First-principles data

compound	space group	case	theory	calculated energy gap [eV]
Al<sub>8</sub>Ir<sub>2</sub>V(001) slab	Immm	11.1 Å thick film	r2SCAN	0.00
CoIr<sub>4</sub>Ru<sub>4</sub>	-	(100) surface slab, ~8 Å thick, indexed on the ordered crystal's axes	r2SCAN	0.00
CuOY<sub>3</sub>(100) slab	Cmcm	5.3 Å thick film	HSE06	0.00
Ca<sub>2</sub>Mg<sub>3</sub>Zn	P6<sub>3</sub>/mmc	-	HSE06	0.00
CaInNSr(001) slab	Cmcm	7.4 Å thick film	HSE06	0.00
BaMg	P4/mmm	-	r2SCAN	0.00
AgAuK<sub>2</sub>SSe	Cm	-	r2SCAN+SOC	0.63
HgMg<sub>2</sub>S<sub>2</sub>Se	P3m1	-	HSE06	1.63
Ga<sub>2</sub>GeSnY<sub>3</sub>	Cm	-	r2SCAN+D3(BJ)	0.00
IrRh4	-	(110) film, about 8 Å thick ({210} on the underlying cubic axes), with Cu for the outermost Rh	HSE06	0.00
FeHfNiSi<sub>2</sub>(100) slab	I-4m2	7.4 Å thick film	HSE06	0.00
InNSc<sub>2</sub>(10-10) slab	P6<sub>3</sub>/mmc	11.2 Å thick film	HSE06	0.00